Computed values

| Compound | System | Theory | Remark | Result |
|---|---|---|---|---|
| an N vacancy with added H near the interface of HfO2 on GaN(0001) | 1.5 Å into the GaN from interface 1, the Ga face, (0001), of GaN against HfO2 | HSE06 | one site in one model; the passivant doesn't stay bonded at the defect; includes a wider rearrangement of the stack; its depth differs with its charge; this method missed its lab check | Et − Ev (+4/+2), GaN 2.16 eV; Et − Ev (+2/0), GaN 2.98 eV |
| interstitial O atom in the vicinity of the a-Al2O3/a-SiO2 interface | depth of 5.5 Å in amorphous Al2O3 from interface 2, 1 O neighbor(s) in charge state +2, 2 Al neighbor(s) in charge state -2, EF = E_VBM of a-Al2O3, referenced to molecular O2 | r2SCAN | one site in one model; the defect moves or rebonds away from this site; its depth differs with its charge; not checked against measurements | formation energy, charge state -1 1.98 eV |
| O-deficient, Ba-doped monoclinic ZrO2 (P21/c), 6.25% of cation sites holding Ba and 3.12% of O sites empty for charge neutrality | lattice-matched to the polar phase's (001) plane under +2% biaxial strain, own minimum-energy orientation, cation disorder from a single Zr30Ba2O62 SQS | LDA | not checked against measurements | total energy difference with respect to the Pca2_1 ferroelectric film -27.3 meV per formula unit |
| amorphous 1:2:1 indium-gallium-zinc oxide | O atom (bonded to 2 In and 1 Ga; to 1 In, 1 Ga and 1 Zn without the defect; 2.54 Å from the defect) at interstitial H (charge -1; as H on metal; nearest metals Ga at 1.6 Å, In at 2.1 Å, Zn at 2.9 Å, Zn at 3.4 Å and Zn at 3.4 Å) | r2SCAN | not checked against measurements; a learned potential made the glass; usually not the lowest form at this charge; includes a lasting rearrangement of the glass; without the cell's charged background, about 0.2 eV higher per unit of positive charge; with the core hole its sign may differ | initial-state O 1s binding energy relative to the average for oxygen in the defect-free film -0.87 eV; ΔEB(O 1s, initial state) with respect to the same site in the defect-free cell -0.34 eV |
| an extra Ir atom in phosphosilicate glass with one P to eight Si | charge 0, mean over cells | r2SCAN | the glass is a bond-switching model | Bader charge of Ir at the highest-energy point of the migration path 0.06 e; total magnetisation at the diffusion saddle point 1 μ_B; nearest-neighbor distance of Ir at the transition state of migration 2.04 Å; network deformation energy of the glass in the activated state of the diffusion hop 1.51 eV |
| Si0.5Ge0.5(100)-(2×1), with one H on each dimer atom | etch step (*Ge)(*Si)(*SiH)GeF + HF(g) → (*Si)(*SiH)GeF2 + *GeH (HF breaking the Ge-Ge back bond), at the Ge that starts bonded to F at 1.77, Si at 2.40, Si at 2.47 and Ge at 2.44 Å, whose 2.44 Å bond breaks, 1.22 nm² cell | rev-vdW-DF2//r2SCAN+rVV10 | not checked against measurements; one random arrangement of the alloy | reactant adsorption energy (negative if bound) -0.51 eV; relative energy of the product (separated reactants = 0) 0.19 eV |
| reaction Al(N(CH3)2)3I* → Al(N(CH3)2)3* + I* on Al-terminated D023-ZrAl3(110) | - | RPBE//rev-vdW-DF2 | this method puts whole depositions too far uphill | ΔE_rxn (species adsorbed separately) -0.58 eV |
| bare Pt(111) | ordered monolayer of the thiol C12H23F3S (R-SH → RS* + ½ H2, R = 12,12,12-trifluorododecyl) | r2SCAN+rVV10 on rev-vdW-DF2 geometries | not checked against measurements; a small difference, which magnifies errors | reaction energy per additional molecule as coverage goes from 3.75 to 4.28 nm⁻² (negative if favourable) -2.0 eV; reaction energy per additional molecule as coverage goes from 4.28 to 5.00 nm⁻² (negative if favourable) -1.5 eV |